DFT results

Calculations on the aqueous equilibrium [SiO2F2]²⁻ + HF + H2O ⇌ [SiF3(OH)3]²⁻ with ωB97M-V/SMD//B3LYP-D4 with no outer waters (remark: not checked against measurements, and ωB97M-V/SMD's mean absolute error on binding constants is 8.1 log units) yield a log10 of the equilibrium constant at 25 °C of 11.5 and a standard Gibbs energy of reaction at 25 °C of -65.5 kJ/mol.
Calculations on the aqueous equilibrium [Ge(OH)5]⁻ + H3PO4 ⇌ [Ge(HPO4)(OH)3]⁻ + 2 H2O (ligand, in any protonation state: phosphate) with ωB97M-V/SMD//B3LYP-D4 with 12 explicit outer waters (remark: not checked against measurements, and ωB97M-V/SMD's mean absolute error on binding constants is 1.8 log units) yield a log10 of the equilibrium constant at 25 °C of 4.0 and a standard Gibbs energy of reaction at 25 °C of -22.7 kJ/mol.
With r2SCAN-D4/SMD//B3LYP-D4 with no outer waters, we obtain for the reaction [MoOF2(OH)(H2O)2] + HF ⇌ [MoOF3(H2O)2] + H2O in aqueous solution (remark: not checked against measurements, and ωB97M-V/SMD's mean absolute error on binding constants is 8.1 log units; a structure keeps a stray imaginary mode) a log10 of the equilibrium constant at 25 °C of 7.2.
With ωB97M-V/C-PCM//B3LYP-D4 with no outer waters, we obtain for the reaction [BF2(OH)2]⁻ + HF ⇌ [BF3(OH)]⁻ + H2O in aqueous solution (remark: not checked against measurements, and ωB97M-V/SMD's mean absolute error on binding constants is 8.1 log units) a log10 of the equilibrium constant at 25 °C of 9.0.
Calculations on the aqueous equilibrium [MoO2(OH)2(H2O)] + C4H6O6 ⇌ [MoO2(C4H5O6)(OH)(H2O)] + H2O (ligand, in any protonation state: L-tartrate) with PBE0-D3(BJ)/SMD//B3LYP-D4 with no outer waters (remark: not checked against measurements, and ωB97M-V/SMD's mean absolute error on binding constants is 8.1 log units) yield a log10 of the equilibrium constant at 25 °C of 1.6.
Calculations on [MoO3(C2H4NO2)(OH)]²⁻(aq) + C2H5NO2(aq) ⇌ [MoO3(C2H4NO2)2]²⁻(aq) + H2O (ligand, in any protonation state: glycinate) with r2SCAN-D4/SMD//B3LYP-D4 with 12 explicit outer waters (remark: not checked against measurements, and ωB97M-V/SMD's mean absolute error on binding constants is 1.8 log units) yield a log10 of the equilibrium constant at 25 °C of 4.7.
Calculations on the reaction [MoO2(OH)2(H2O)] + C6H6O2 ⇌ [MoO2(C6H5O2)(OH)(H2O)] + H2O in aqueous solution (ligand, in any protonation state: catecholate) with LC-ωPBE-D3(BJ)/SMD//B3LYP-D4 with no outer waters (remark: not checked against measurements, and ωB97M-V/SMD's mean absolute error on binding constants is 8.1 log units) yield a log10 of the equilibrium constant at 25 °C of 0.8.
Calculations on the aqueous conversion of [VO2(H2O)4]⁺ and H3PO4 into [VO2(H3PO4)(H2O)3]⁺ and H2O (ligand, in any protonation state: phosphate) with PBE0-D3(BJ)/SMD//B3LYP-D4 with 12 explicit outer waters (remark: not checked against measurements, and ωB97M-V/SMD's mean absolute error on binding constants is 1.8 log units; a species often fell apart among outer waters) yield a log10 of the equilibrium constant at 25 °C of -2.9.
Calculations on the aqueous equilibrium [Zr(OH)4(H2O)2] + C2H5NO2 ⇌ [Zr(C2H4NO2)(OH)3(H2O)] + 2 H2O (ligand, in any protonation state: glycinate) with PBE0-D3(BJ)/SMD//B3LYP-D4 with no outer waters (remark: not checked against measurements, and ωB97M-V/SMD's mean absolute error on binding constants is 8.1 log units) yield a log10 of the equilibrium constant at 25 °C of 7.3.
Calculations on [MoO2(OH)2(H2O)](aq) + H3PO4 ⇌ [MoO2(H2PO4)(OH)(H2O)2](aq) (ligand, in any protonation state: phosphate) with ωB97M-V/C-PCM//B3LYP-D4 with no outer waters (remark: not checked against measurements, and ωB97M-V/SMD's mean absolute error on binding constants is 8.1 log units) yield a log10 of the equilibrium constant at 25 °C of 1.7.
Calculations on the aqueous equilibrium [Hf(SO4)(OH)2(H2O)3] + HSO4⁻ + H⁺ ⇌ [Hf(SO4)2(H2O)4] + H2O (ligand, in any protonation state: sulfate) with PBE0-D3(BJ)/SMD//B3LYP-D4 with no outer waters and a literature proton hydration energy (remark: not checked against measurements, and ωB97M-V/SMD's mean absolute error on binding constants is 8.1 log units) yield a log10 of the equilibrium constant at 25 °C of 6.2.
With ωB97M-V/SMD//B3LYP-D4 with 12 explicit outer waters, we obtain for the reaction [B(OH)3] + C2H4O2 ⇌ [B(C2H3O2)(OH)2] + H2O in aqueous solution (ligand, in any protonation state: acetate) (remark: not checked against measurements, and ωB97M-V/SMD's mean absolute error on binding constants is 1.8 log units) a log10 of the equilibrium constant at 25 °C of -4.9 and a standard Gibbs energy of reaction at 25 °C of 28.1 kJ/mol.